At the DFT-LDA level, the (101) facet of MgY8S4 (I4/m) (7.3 Å thick layer) (remark: doubtful: it includes the strain energy of another functional's geometry) shows a surface energy of 1.39 J/m2.